Computed values

We ran r2SCAN+rVV10 on WF6 adsorbed on bare TiN(100) surface (surface cell area 1.16 nm²) and found that its d_min(W_molecule–N_surface) is 2.05 Å, its d_min(F_molecule–Ti_surface) is 2.03 Å, its maximum W-F bond strain in the molecule on adsorption is 13 % and its adsorbate net charge from Bader analysis is -1.38 e.